We ran harmonic transition-state theory on RPBE//rev-vdW-DF2 on the reaction CH3CH(CH3)OH* → CH3C(CH3)OH* + H* on Mo(110) precovered with 10.7 CO per nm² (1.12 nm² cell) (remark: the barrier may be too high, as the path starts above the reactants' lowest state; the layer rearranges into a higher form than its reference, and a lower one may exist; the barrier may be too low, as DFT didn't follow the whole path; may be too fast, as any rise to the separated fragments isn't counted; the reactant is unbound in this method, so this means little) and found that its log10 of the forward rate constant in s⁻¹ (200 °C) is -19.1, its log10 of the forward rate constant in s⁻¹ (300 °C) is -13.9 and its log10 of the forward rate constant in s⁻¹ (400 °C) is -10.3.

We ran harmonic transition-state theory on r2SCAN+rVV10//rev-vdW-DF2 on the reaction Ru(EtCp)(dmpd)* → Ru(CH3C(CH)CHC(CH2)CH3)(EtCp)* + H* on Ru(10-15) precovered with 5.9 O per nm² (1.69 nm² cell, dmpd: 2,4-dimethylpentadienyl) (remark: the same calculation in rev-vdW-DF2 missed its lab check on clean surfaces' barriers; the layer rearranges into a higher form than its reference, and a lower one may exist; the search may have missed a lower arrangement of the layer; may be too fast, as any rise to the separated fragments isn't counted) and found that its log10 of the forward rate constant in s⁻¹ (200 °C) is 8.3, its log10 of the forward rate constant in s⁻¹ (300 °C) is 9.1, its log10 of the forward rate constant in s⁻¹ (400 °C) is 9.8 and its log10 of the reaction probability per collision from the gas (300 °C, if the layer doesn't block it) is 0.0.

We ran harmonic transition-state theory on optB88-vdW//rev-vdW-DF2 on cyclo[CCCH₂CH₂CCH(O)CH₂CH₂]* + O* → cyclo[CCCH₂CH₂CH(O)CCH₂CH]* + OH* on Ir(100) (remark: the same calculation in rev-vdW-DF2 missed its lab check on barriers) and found that its log10 of the forward rate constant in s⁻¹ (200 °C, per site at unit coverages) is -4.0, its log10 of the forward rate constant in s⁻¹ (300 °C, per site at unit coverages) is -1.0, its log10 of the forward rate constant in s⁻¹ (400 °C, per site at unit coverages) is 1.1 and its log10 of the backward rate constant in s⁻¹ (300 °C, per site at unit coverages) is -3.2.

When the reaction Rh(acac)(cod)* → Rh(CH3C(O)CHC(CH2)O)(cod)* + H* on Rh(211) precovered with 5.6 CH3 per nm² (1.78 nm² cell, acac: acetylacetonate, cod: 1,5-cyclooctadiene) is calculated with harmonic transition-state theory on RPBE//rev-vdW-DF2 (remark: may be too fast, as any rise to the separated fragments isn't counted; the reactant is unbound in this method, so this means little), the log10 of the forward rate constant in s⁻¹ (200 °C) is 8.4, the log10 of the forward rate constant in s⁻¹ (300 °C) is 9.1 and the log10 of the forward rate constant in s⁻¹ (400 °C) is 9.6.

We ran harmonic transition-state theory on optB88-vdW//rev-vdW-DF2 on dissociation of adsorbed C₂H₂ into CHC* and H* on Al-terminated NiAl(100) (remark: the same calculation in rev-vdW-DF2 missed its lab check on barriers) and found that its log10 of the forward rate constant in s⁻¹ (200 °C) is -1.1, its log10 of the forward rate constant in s⁻¹ (300 °C) is 1.4, its log10 of the forward rate constant in s⁻¹ (400 °C) is 3.2, its log10 of the backward rate constant in s⁻¹ (300 °C, per site at unit coverages) is 4.4 and its log10 of the reaction probability per collision from the gas (300 °C) is 0.0.

We ran harmonic transition-state theory on r2SCAN+rVV10//rev-vdW-DF2 on MoF₅* dissociation into MoF₄* and F* on the Si-terminated (112) surface of tetragonal MoSi₂ with 19.4 preadsorbed Mo atoms per nm² (periodic surface cell of 1.24 square nanometres) (remark: the same calculation in rev-vdW-DF2 missed its lab check on clean surfaces' barriers; the surface itself rearranges; an adsorbed state may be short-lived; it may split as it lands; the barrier may be far too high, as the top wasn't joined to the reactant; no saddle, as the path falls straight to the products; may be too fast, as any rise to the separated fragments isn't counted; further bonds break past the saddle) and found that its log10 of the forward rate constant in s⁻¹ (200 °C) is 9.1, its log10 of the forward rate constant in s⁻¹ (300 °C) is 9.8 and its log10 of the forward rate constant in s⁻¹ (400 °C) is 10.4.

When the loss of one H atom from adsorbed RuH(PF₃) to the Al/Ru-terminated RuAl(110) surface, leaving Ru(PF₃)* and H* is calculated with harmonic transition-state theory on r2SCAN+rVV10//rev-vdW-DF2 (remark: the same calculation in rev-vdW-DF2 missed its lab check on barriers; a ligand is bound by another atom than usual; the barrier may be far too high, as the path may not begin at the reactant's lowest pose; the slab's lower magnetic state isn't used), the log10 of the forward rate constant in s⁻¹ (200 °C) is 6.9, the log10 of the forward rate constant in s⁻¹ (300 °C) is 8.1 and the log10 of the forward rate constant in s⁻¹ (400 °C) is 9.0.

When the reaction Cu(cyclo[CCH2CH2CHCHCH2CH2CH])(hfac)* → Cu(hfac)* + cyclo[CCH2CH2CHCHCH2CH2CH]* on Al/Cu-terminated θ-CuAl2(101) (hfac: hexafluoroacetylacetonate) is calculated with harmonic transition-state theory on RPBE//rev-vdW-DF2 (remark: the saddle has no imaginary mode on a rigid slab; the barrier may be too low, as DFT didn't follow the whole path), the log10 of the forward rate constant in s⁻¹ (200 °C) is 12.5, the log10 of the forward rate constant in s⁻¹ (300 °C) is 12.6, the log10 of the forward rate constant in s⁻¹ (400 °C) is 12.6 and the log10 of the backward rate constant in s⁻¹ (300 °C, per site at unit coverages) is 3.1.